Calculated properties

## MgZn3TeS3 [Cm]
r2SCAN+rVV10 results
mass density: 4.16 g/cm³
energy relative to competing phases: 73 meV per atom
cohesive energy: 3.30 eV atom⁻¹